| crystal | symmetry | case | functional | remark | result | measured |
|---|---|---|---|---|---|---|
| In2Ga3P4As | Imm2 | - | HISS | - | calculated smallest direct gap 2.163 eV | - |
| Sr4Mg3Zn2 intermetallic | C2/m, no. 12 | - | PET-OMat-S (machine-learned potential) | - | formation enthalpy -0.11 eV per atom | - |
| perovskite SrFeO3 | - | - | r²SCAN+rVV10 | - | average DOS within approximately ±0.4 eV of the Fermi level 0.171 states/eV per atom; spin polarization near E_F 3.83 %; maximum spin magnetic moment on a single atom 3.226 μB | ordered moment 2.7 μB (cubic perovskite, for Fe, spiral order, near-stoichiometric oxygen) |
| TaNb3Mn2Ru6 intermetallic | I4mm, no. 107 | - | PBEsol | - | formation enthalpy -0.17 eV per atom | - |
| PtS | P42/m | Ni substituting for Pt (site 3 of 3), 1 in 16 | HSE06 | - | calculated widest DOS gap near the Fermi level E_F 1.121 eV; calculated HOMO-LUMO gap 1.121 eV | undoped PtS (P42/mmc): optical gap 0.8 eV (298 K) |
| Mg2Ag3In intermetallic | Cmmm, no. 65 | - | r2SCAN | - | formation enthalpy -0.17 eV per atom | - |
| M-type LuTaO4 | C2/c, no. 15 | point defect Cd_Ta, dopant: Cd, 12.5% | WC | - | cell spin magnetic moment 3 μB; maximum spin magnetic moment on a single atom 0.657 μB | - |
| Y2GaSi2 | P4/mbm | Sn substituting for Ga, 1 in 6 | MS-PBEl | - | average DOS within approximately ±0.4 eV of the Fermi level 0.368 states/eV per atom | - |
| Ga4N3P(11-20) slab | R3m, no. 160 | 5.0 Å thick film | r2SCAN | - | calculated smallest direct gap 1.445 eV | - |
| In4S3Se3(100) slab | C2, no. 5 | 14.7 Å thick film | HSEsol | - | CBM depth below vacuum 5.30 eV | - |
| Mg2TiSiN4 | Pmn21, no. 31 | point defect O_N (site 1 of 3), 1-in-16 replacement | HLE17 | - | cell spin magnetic moment 1 μB; maximum spin magnetic moment on a single atom 0.925 μB | - |
| Al5NAs4(010) slab | Cm, no. 8 | 3.8 Å thick film | r²SCAN+D4 | - | ionization energy 5.82 eV | - |
| Zn2GaNO2 | Cmc21, no. 36 | point defect Ge_Ga, 1-in-6 replacement | r2SCAN | - | substitutional energy 1.53 eV | - |
| ZnIn8 intermetallic | I4/mmm, no. 139 | - | LDA | doubtful: it includes the strain energy of another functional's geometry | formation enthalpy 0.05 eV per atom | - |
| gold indium antimonide Au3InSb2 | I4/mmm, no. 139 | (110) slab, 11.2 Å thick film | r2SCAN | - | surface energy per unit area 0.46 J/m² | - |
| HfZr7C4N | R3m, no. 160 | - | PBEsol | doubtful: the average over energy may be far from the value at the Fermi level itself, and can even change the other way | average DOS within approximately ±0.4 eV of the Fermi level 0.386 states/eV per atom | - |
| CsRbCa2Bi2 intermetallic | P4mm, no. 99 | point defect V_Rb^×, simulation box of 24 atoms | r2SCAN | doubtful: a label or description may not fit the structure that was computed | average outward breathing displacement of the defect's nearest neighbours -0.017 Å | - |
| yttrium copper phosphide YCu3P2 | C2/m, no. 12 | (001) slab, 12.7 Å thick film | r2SCAN | - | average DOS within approximately ±0.2 eV of the Fermi level 0.175 states/eV per atom | - |
| Y2Ir2O7 | Fd-3m | - | PBEsol | - | average DOS within approximately ±0.4 eV of the Fermi level 0.424 states/eV per atom; Voigt–Reuss–Hill shear modulus 81.42 GPa; polycrystalline Young's modulus (Hill) 217.1 GPa; C11 333.7 GPa; C12 158.3 GPa; C44 77.51 GPa | - |
| alpha-Sr2VO4 | I4/mmm, no. 139 | point defect Cu_V, 1-in-5 replacement | r2SCAN | - | lattice constant a 3.853 Å; c 12.47 Å; average nearest-neighbor distance at the 6-coordinate dopant site 2.042 Å; volume change per atom 1.186 % | - |
| TaCu intermetallic | P4/nmm, no. 129 | (101) slab, 10.4 Å thick film | HSE06 | - | vacuum work function 4.49 eV | - |
| NbPd5Zn intermetallic | P4/mmm, no. 123 | - | r2SCAN | - | lattice constant a 3.980 Å; c 6.912 Å | - |
| Zr2RhNi6 | C2/m | - | SevenNet-l3i5 (machine-learned potential) | - | volume per atom 13.6 Å3/atom | - |
| BaMg4Pd intermetallic | Pmma, no. 51 | point defect V_Pd^×, simulation box of 24 atoms | PBEsol | - | average DOS within approximately ±0.4 eV of the Fermi level 0.613 states/eV per atom | - |
| nickel chloride NiCl2 | P63mc, no. 186 | point defect Al_Ni, 1-in-18 replacement | rVV10 | - | calculated widest DOS gap near the Fermi level E_F 1.091 eV; calculated HOMO-LUMO gap 0.000 eV | undoped NiCl2 (phase not stated): band gap 4.7 eV (charge-transfer gap) |
| Ir4Co5 intermetallic | - | (110) film, film thickness ~11 Å, {100}-oriented with respect to the parent cubic axes, Ni in place of the outermost Co | r2SCAN | - | average DOS within approximately ±0.2 eV of the Fermi level 1.145 states/eV per atom; spin polarization near E_F -20.55 %; maximum spin magnetic moment on a single atom 1.910 μB | - |
| TiCu3O4 | Cm | - | r2SCAN | - | average DOS within approximately ±0.2 eV of the Fermi level 0.507 states/eV per atom | - |
| Nb4CuGaC2 | P-6m2 | (11-20) surface, 6.2 Å film | PBEsol | - | average DOS within approximately ±0.2 eV of the Fermi level 0.618 states/eV per atom | - |
| MnAl5 intermetallic | P21/m, no. 11 | point defect V_Al^× (site 4 of 4), 36-atom host supercell, Al-rich regime | r²SCAN+rVV10 | doubtful: the cells may be in different spin or electronic states, so their differences needn't come from the stated change | ΔE_f 0.14 eV | - |
| calcium cobalt antimonide CaCoSb2 | P4/nmm, no. 129 | - | r²SCAN+rVV10 | - | magnetization M 0.25 μB per atom | - |
| calcium iridium boride CaIrB | C2/m, no. 12 | (100) slab, 10.5 Å thick film | r2SCAN | - | avg. NN distance r_NN 2.293 Å; distance between the top and bottom atomic planes of the slab 9.030 Å; shortest interatomic distance 1.950 Å | - |
| NbAu2 intermetallic | P6/mmm, no. 191 | point defect Zn_Nb, 1-in-9 replacement | N12 | - | average DOS within approximately ±0.4 eV of the Fermi level 0.445 states/eV per atom | - |